1. P-4m2 phase of GaAlAs₂ in which carbon substitutes for 6.25% of the arsenic atoms (1.4×10²¹ dopants per cm³), long-range-ordered alloy, regularly spaced neutral dopants, constrained to the pristine r2SCAN cell, no SO coupling: r2SCAN (remark: not checked against measurements) doped-to-undoped band velocity ratio at the Fermi surface, corrected for supercell band folding 0.97, Bloch character of the unfolded band at the Fermi energy 91 %, C character of the band at the Fermi surface 2.0 %, Fermi-surface band character from the original atom on the dopant site, before substitution 4.8 %
2. amorphous In-Ga-Zn oxide (In:Ga:Zn = 1:2:1), O atom (neighbours Ga at 1.83 Å (which has 4 O), Ga at 1.90 Å (3 O), In at 2.22 Å (6 O); 3.27 Å from the defect) at an O vacancy holding one H (charge 0; as H on metal; the missing O was bonded to 1 In, 1 Ga and 1 Zn; nearest metals Ga at 1.8 Å, Zn at 2.2 Å, In at 2.5 Å, Zn at 3.2 Å and Ga at 3.2 Å): HSE06 on r²SCAN geometries (remark: not checked against measurements; a learned potential made the glass; this form is never the stable one in HSE06) isotropic hyperfine interaction constant of the ¹⁷O nucleus -93.0 MHz, principal ¹⁷O HFCC (smallest in magnitude) -82.0 MHz, ¹⁷O hyperfine coupling Ayy (intermediate-magnitude principal value) -82.0 MHz, largest-magnitude principal component of the oxygen-17 hyperfine interaction -114 MHz
3. migration of C along a Σ3 [1-10](112) symmetric tilt grain boundary in fcc-Ir: RPBE (remark: the same calculation in r2SCAN missed its lab check) sum of migration energy along [1-10] and any defect formation energy 0.41 eV, sum of migration energy along [11-1] and any defect formation energy 1.64 eV, change in diffusion activation energy from bulk to boundary (direction of lowest activation energy) -1.08 eV, segregation-corrected activation energy difference, Qgb + E_seg − Q_bulk (easiest direction) -2.00 eV
4. amorphous oxide with a metal composition of In:Ga:Zn = 3:2:1, O atom (bonded to 3 In at 2.03 to 2.07 Å), no defects, quench #4: LAK on r²SCAN geometries (remark: such values missed their lab check; a learned potential made the glass) ¹⁷O QCC (C_Q) 5.02 MHz
5. α-aluminum(III) oxide, N_O–Ga_Al complex, charge 0, spin 1/2, about C1 symmetry, nucleus: O with 4 Al at 1.87 to 2.02 Å, 2.66 Å from the atom with the most spin: DD-PBE0 on HSE06 geometries isotropic hyperfine parameter a for ¹⁷O -16.4 MHz, ¹⁷O anisotropic hfi parameter (A∥ − a)/2 -7.06 MHz, eQV_zz/h at the ¹⁷O nucleus 2.41 MHz, atomic spin population (Voronoi partitioning) 0.040 electrons
6. reaction MoO2(acac)2* → MoO2(acac)* + acac* on Mo(110) precovered with 14.3 Al per nm², 1.75 nm² cell, acac: acetylacetonate: harmonic transition-state theory on rev-vdW-DF2 (remark: this method missed its lab check on clean surfaces' barriers; the barrier may be too high, as the path starts above the reactants' lowest state; a lower path, on which other bonds change too, may exist; only an estimate, as no saddle converged; may be too fast, as any rise to the separated fragments isn't counted; further bonds break past the saddle) log₁₀ of the forward rate constant kf (s⁻¹) at 200 °C -3.2, log₁₀ of the forward rate constant kf (s⁻¹) at 300 °C -0.2, log₁₀ of the forward rate constant kf (s⁻¹) at 400 °C 2.0, base-10 logarithm of the reactive sticking coefficient at 300 °C 0.0
7. dried amorphous SiO2, with strained, exposed Si and 1.4 free OH per nm², C atom (bonded to H, 2 C and Zr; one of 5 alike) of intact adsorbed ZrCp(NMe2)3, coverage 0.69 per nm²: r²SCAN on r²SCAN+rVV10 geometries (remark: one small patch, and a learned potential made the glass; the surface is metastable, as it has a lower form; partly dissociated, with a bond stretched by over 18%; at best metastable, as a reacted form is lower) ground-state q_Bader(C) -0.26 e, atoms-in-molecules (AIM) charge on C with the core vacancy present and its charge counted -1.28 e, ΔN_Bader of the adsorbate (core-hole state minus ground state, overestimates charge transfer) 0.13, CLS_max − CLS_min for C 1s over like atoms (initial state) 0.14 eV
8. bare (111)-oriented gold surface, ordered monolayer of the carboxylic acid C7H5F9O2 (R-COOH → RCOO* + ½ H2, R = 1H,1H,2H,2H-perfluorohexyl): optB88-vdW on rev-vdW-DF2 geometries (remark: this kind of calculation missed its lab check; without the herringbone reconstruction) most stable coverage by energy per molecule (among 2.29, 2.75 and 3.43) 2.29 molecules/nm²